Computed values

r²SCAN+rVV10 run on a-SiO2 (4.1 OH/nm²), etch step (*O)Si(OH)3 + H2O(g) + NH3(g) → *OH + NH3(g) + Si(OH)4(g) (H2O breaking the last Si-O back bond, with NH3 as the proton's relay; once the site has reacted with 2 H2O), initial d(Si-O) = 1.60, 1.61, 1.63, 1.64 Å at the reacting Si, 1.63 Å bond broken, cell area 1.45 nm² (remark: not checked against measurements; one patch of a glass that a learned potential made; one site of one small amorphous model; the reference surface relaxed to a lower form; the surface is metastable, as it has a lower form) finished: energy of co-adsorption of both molecules prior to reaction (exothermic negative) = -1.54 eV, energy of reaction for infinitely separated reactants and products = 0.89 eV, reaction energy from separated reactants to separated products at the most favorable site found = 0.76 eV, adsorbed product complex energy with respect to the isolated reactants = -1.22 eV, energy change on desorption of both gaseous product molecules = 2.11 eV